DFT results

Formula  Space group  Theory  Remark  Result
rhombohedral Ge4As2Te7(0001) covered by trigonal MgCl2(0001)  -  r2SCAN+rVV10 with HSE06 band edges  -  ΔE_v (MgCl2 relative to Ge4As2Te7) -4.51 eV
rhombohedral BiMgCdInO6  No. 146  r2SCAN  -  density 7.33 g/cc; energy above the lowest-energy combination of other phases 10 meV atom⁻¹; crystal binding energy relative to isolated atoms 4.10 eV atom⁻¹
tetragonal Mg2TiIr2  No. 139  r2SCAN  -  shear elastic modulus 84 GPa; elastic modulus 202 GPa
monoclinic HfO2(10-1) covered by trigonal CaZn2As2(10-11)  -  r2SCAN+rVV10 with HSE06 band edges  -  ΔE_v (CaZn2As2 relative to HfO2) 3.96 eV; ΔE_c (CaZn2As2 relative to HfO2) -0.487 eV
hexagonal BaNb4O11(11-21) surface  No. 182  r2SCAN  -  surface energy 0.8 J/m²
Pm-3m FeCo(110) on Pm-3m SrTiO3(110)  -  r2SCAN+rVV10  this method failed a lab check: work of separation  work of interfacial separation 1.57 J/m²
rhombohedral LiPb(11-20)/cubic NaF(100) junction, fit 2  -  r2SCAN+rVV10  -  minimum interfacial distance 1.90 Å; interface dipole Δ 2.23 eV
Zn5O4  P-4m2  r2SCAN  -  heat of formation -1.4 eV atom⁻¹
hexagonal CdS(10-10)/rhombohedral RbLuS2(10-14) junction, fit 3  -  r2SCAN+rVV10  -  work of interfacial separation 0.553 J/m²; minimum interfacial distance 2.55 Å; interface dipole Δ 1.19 eV
Fm-3m SrF2(111) on Fm-3m ZrO2(111)  -  r2SCAN+rVV10 with HSE06 band edges  -  ΔE_v (SrF2 relative to ZrO2) -2.51 eV; ΔE_c (SrF2 relative to ZrO2) 1.57 eV
hexagonal BaC6  No. 194  r2SCAN  -  −ΔE for reaction with Mg(s) 0.00 eV per Mg atom; first-step magnesium uptake by weight of starting material 0.0 %
rock-salt LiF(100)/cubic MnSe(100) junction  -  r2SCAN+rVV10  -  work of interfacial separation 0.338 J/m²; minimum interfacial distance 2.63 Å; interface dipole Δ -1.54 eV